Computed values

LiCu5Be(BF4)F12 (P1) by r2SCAN+rVV10 → atomic volume 10.8 A^3/atom
ThZrSn (I4/mmm) by DFT (PBE) → net magnetic moment μ 0.00 μB per atom
CaCdZnP2 (P2_1/m) by G0W0@r2SCAN (with r2SCAN's spin-orbit coupling added) → calculated smallest direct gap from G0W0 with spin-orbit coupling 1.59 eV, calculated difference between the direct and fundamental band gaps (G0W0+SOC) 0.00 eV
Al2BP3O12 (C2) by DFT (r2SCAN) → mass per unit volume 2.45 g cm⁻³, decomposition energy (negative if stable) 19 meV atom⁻¹, cohesive energy of the solid 5.92 eV atom⁻¹
BiSbCl4 (P1) by r2SCAN+rVV10 → E_form -0.94 eV atom⁻¹
AgPoI (P4/nmm) by r2SCAN+rVV10 → minimum plasma frequency over polarization directions 0.18 eV, solar absorptance of a flat surface 38 %, negative of the ratio of the real to the imaginary part of the permittivity at 633 nm 3.26, reflectivity R(λ = 633 nm) 65 %
YbSiF6 (R-3m) by DFT (r2SCAN) → E_form -3.66 eV atom⁻¹
CaHSeI (Ima2) by r2SCAN+rVV10 → pressure dependence of the mean index of refraction d⟨n⟩/dP 50.75 10⁻³ per GPa, maximum stress-optic coefficient 10.15 per TPa, highest AO figure of merit for longitudinal acoustic waves 75.5 10⁻¹⁵ s³/kg, maximum n⁷p²/(ρv) for Brillouin scattering 590.8 10⁻⁹ m² s/kg
SrCaBi (I4/mmm) by r2SCAN+rVV10 → E_form -1.00 eV atom⁻¹
LuRh3B2 (P6/mmm) by PBE, from the Fermi surface → ⟨ωp⟩ 4.74 eV
LiBe2BS4 (Pmn2_1) by G0W0@r2SCAN → calculated smallest direct gap from G0W0 with spin-orbit coupling 5.35 eV, calculated difference between the direct and fundamental band gaps (G0W0+SOC) 0.45 eV
Ac3Ir (C2/m) by isotropic Eliashberg theory in PBEsol → isotropic Eliashberg Tc 0.9 K
Li2PtP (R3m) by DFT (r2SCAN) → net magnetic moment μ 0.00 μB per atom
Ba2HfTiO6 (Fm-3m) by r2SCAN, harmonic → lowest zone-centre optical mode frequency calculated with r2SCAN (negative if imaginary) 123 1/cm, r2SCAN maximum zone-center phonon frequency without the nonanalytic correction 786 1/cm, minimum r2SCAN phonon frequency at cell-doubling zone-boundary points (negative if imaginary) 90 1/cm, frequency of the most unstable phonon mode from r2SCAN (negative, or 0 if all modes are stable) 0 1/cm, ω_max (r2SCAN) 786 1/cm, average phonon frequency (r2SCAN) 296 1/cm
LaCuOTe (P4/nmm) by DFT (r2SCAN) → net magnetic moment μ 0.00 μB per atom
NaGeIO6 (P312) by DFT (r2SCAN) → optical dielectric constant calculated with r2SCAN 3.11